ordered KCd0.5Zn0.5F3 [Fm-3m] was studied in DFT-r2SCAN, where its electron effective mass m* equals 0.47 m₀.
Within optB86b-vdW, Ga2Te2S3 [C2/m] is found to have an electron effective mass m* of 0.45 m₀.
In4SiO8 [C2/m] was studied in WC, where its electron effective mass m* equals 0.21 m₀.
PbMg5S4Se2 [P3m1] was studied in BEEF-vdW, where its electron effective mass m* equals 1.16 m₀.
C20H18 [C2] (+2.4% biaxial strain in the (001) plane) was studied in r²SCAN+rVV10, where its electron effective mass m* equals 3.55 m₀.
Within r²SCAN+D3(BJ)-ATM, C10H10Br4N2Zn [P21/c] (remark: doubtful) is found to have an electron effective mass m* of 4.47 m₀.
Within DFT-PBEsol, Mg4SnS2Se3 [R-3m] is found to have an electron effective mass m* of 0.31 m₀.
ordered Cs0.5Rb1.5PF5 [Pmm2] was studied in DFT-r2SCAN (remark: doubtful), where its electron effective mass m* equals 1.22 m₀.
CaP2O4 [I4/mmm] was studied in TASK, where its electron effective mass m* equals 0.34 m₀.
Sn3SiS4Se4 [P2/m] was studied in mBJ, where its electron effective mass m* equals 0.46 m₀.
GaAl4As5 [I-4m2] (+2% uniaxial strain along [110]) was studied in r²SCAN+rVV10 (remark: doubtful), where its electron effective mass m* equals 0.33 m₀.
S2As2O9 [P21/c] was studied in r²SCAN+D3(BJ), where its electron effective mass m* equals 1.46 m₀.
SiH4 [I-43m] (at 1 GPa) was studied in rVV10, where its electron effective mass m* equals 0.80 m₀.
Within DFT (LDA), Mg4ZnSeTe4 [Cm] (+1.5% biaxial strain in the (001) plane) is found to have an electron effective mass m* of 0.15 m₀.
Within DFT-PBEsol, Pb2GeTe3 [Immm] is found to have an electron effective mass m* of 0.11 m₀.
SrAsH [R3m] ((0001) plane strained biaxially by -1.5%) was studied in DFT-HSE06, where its electron effective mass m* equals 0.36 m₀.
Ag3Zn2F7 [I4/mmm] (at 16 gigapascals) was studied in DFT-PBEsol, where its electron effective mass m* equals 0.40 m₀.
MnB2GeO6 [R-3] (in the ferromagnetic phase) was studied in DFT-HSE06, where its electron effective mass m* equals 0.63 m₀.
NaSbV4O12 [P-1] was studied in DFT-PBEsol, where its electron effective mass m* equals 3.63 m₀.
PbZrO3 [Amm2] (+0.75% uniaxial strain along [001]) was studied in DFT-r2SCAN, where its electron effective mass m* equals 0.36 m₀.
ordered Ba0.25Sr0.75O [Pm-3m] was studied in DFT-HSE06, where its electron effective mass m* equals 0.50 m₀.
Within DFT-HSE06, LiZrRhSi [F-43m] is found to have an electron effective mass m* of 1.36 m₀.
Within DFT-HSE06, AgAlS2 [P3m1] (shear strain of +4.5% between the [1-100] and [0001] directions) is found to have an electron effective mass m* of 0.22 m₀.
Within DFT (LDA), NaAu3TiTe4 [P-43m] is found to have an electron effective mass m* of 0.21 m₀.